Simulation summary

r2SCAN+U+rVV10 gives FeOCl2 in Immm a total magnetic moment per atom of 0.00 μB per atom.
DFT-r2SCAN predicts that orthorhombic SnSiO4 in Pbcn, No. 60 has a total magnetic moment per atom of 0.00 μB per atom.
DFT-r2SCAN predicts that trigonal MgPdCu in P3m1, No. 156 has a total magnetic moment per atom of 0.00 μB per atom.
DFT-r2SCAN predicts that rhombohedral LiBePO4 in R3, No. 146 has a total magnetic moment per atom of 0.00 μB per atom.
r2SCAN+U predicts that monoclinic NiMnHTeO6 in P21, No. 4 has a total magnetic moment per atom of 0.00 μB per atom.
DFT-r2SCAN gives rhombohedral TiMo6Se2S6 in R-3, No. 148 a total magnetic moment per atom of 0.00 μB per atom.
DFT-r2SCAN predicts that tetragonal Ba2NiGe2P5 in P4/nmm, No. 129 has a total magnetic moment per atom of 0.00 μB per atom.
BEEF-vdW gives tetragonal NaSrP in P4/nmm, No. 129 a total magnetic moment per atom of 0.00 μB per atom.
DFT-HSE06 predicts that Na2OsVO6 in C2/m has a total magnetic moment per atom of 0.00 μB per atom.
DFT-r2SCAN predicts that monoclinic Y2MoN3 in P21/m, No. 11 has a total magnetic moment per atom of 0.00 μB per atom.
r2SCAN+rVV10 predicts that orthorhombic Al2Sn2O5 in Ccc2, No. 37 has a total magnetic moment per atom of 0.00 μB per atom.
HSEsol gives monoclinic Ba2Sb2Te5 in P21, No. 4 a total magnetic moment per atom of 0.00 μB per atom.